| Compound | Symmetry | Case | Functional | Shear modulus [GPa] | Young's modulus [GPa] |
|---|---|---|---|---|---|
| NaBa2ReO6 | Fm-3m | - | DFT-r2SCAN | 53.4 | 135 |
| Y2PI | P63/mmc | no spin | DFT-r2SCAN | 35 | 86 |
| BeIr5TaP | P4/mmm | - | DFT-r2SCAN | 162.5 | 418 |
| GaTb | Cmcm | - | DFT-PBE | 39 | 98 |
| NaRe3O2N4 | C2/c | - | DFT-r2SCAN | 56 | 144 |
| CsNO2 | P3_121 | - | r2SCAN+rVV10 | 5 | 13 |
| EuNi2 | P63/mmc | - | DFT-r2SCAN | 40 | 105 |
| beta-MnO2 | P4_2/mnm | - | DFT-r2SCAN | 119 | 308 |
| sulvanite (VCu3S4) | - | - | DFT-PBE | 26 | 64 |
| EuMg2In5 | P4/mmm | - | DFT-PBE | 22 | 56 |
| Sr2CrOsO6 | Fm-3m | - | DFT-r2SCAN | 105 | 265 |
| Ni2SmGe2 | I4/mmm | - | DFT-PBE | 49.6 | 130 |
| CrMoBH | P4/mbm | - | DFT-r2SCAN | 138 | 333 |
| ordered Hg0.75Zn0.25Se | I-42m | - | r2SCAN+rVV10 | 16 | 43 |
| Re2WScB2 | P-62m | NSP calculation | DFT-r2SCAN | 159 | 402 |
| NiAlO2 | R-3m | - | r2SCAN+U | 93 | 239 |
| MoAl5BC3 | P3m1 | no spin | DFT-r2SCAN | 114 | 281 |
| Ga11Hf3 | P4/mmm | - | DFT-PBE | 33 | 88 |
| InLu3B | Pm-3m | - | DFT-r2SCAN | 51.7 | 124 |
| SnGaEu | P6_3/mmc | - | DFT-r2SCAN | 32.8 | 80 |
| GdV2B6 | P6/mmm | - | DFT-r2SCAN | 224 | 512 |
| Ni2Sr | Fd-3m | - | DFT-r2SCAN | 31 | 83 |
| Na2SrTa2O7 | I4/mmm | - | r2SCAN+rVV10 | 74 | 189 |
| CeScSi-type TiGdGe | - | - | DFT-r2SCAN | 57 | 141 |